[r²SCAN+rVV10] β-Si₃N₄(0001) surface terminated with 6.0 NH₂ and 6.0 NH per nm², band of the rock of NH2 bonded to Si (9 modes per cell), 1.5 nm² cell (remark: such values missed their lab check in r2SCAN+rVV10): position of the band's lowest-lying mode in the harmonic approximation = 871 cm-1, ω_harm (highest mode of the band) = 910 cm-1
[r²SCAN+rVV10] Si(100)-2×1 saturated with one OH and one H per dimer (OH groups aligned on one side of the row), band of the twist of CH2 bonded to C and N (the higher in wavenumber of 2 such; 2 modes per cell) at the reacting site after the step O-H* + Hf(NEtMe)4 → O-Hf(NEtMe)3* + HNEtMe, 1.2 nm² cell (remark: the product may have lower forms): position of the band's lowest-lying mode in the harmonic approximation = 1335 cm-1, ω_harm (highest mode of the band) = 1344 cm-1, harmonic vibrational frequency for an electric field normal to the surface = 1335 cm-1, harmonic IR band position for light polarized parallel to the surface = 1343 cm-1